DFT results

| compound | case | method | remark | E$_{rel}$ (q = 0, from the q = -1 geometry) [eV] | Huang-Rhys parameter for charge state 0, from the relaxed geometry of charge state -1 |
|---|---|---|---|---|---|
| monoclinic HfO$_2$ | $\mathrm{Co_{Hf}}$, net spin 5 μB at charge 0 and 4 μB at charge -1 | DD-r2SCAN | the same atoms are lower as another defect; from an extrapolated curve; such values missed their lab check | 1.23 | 38 |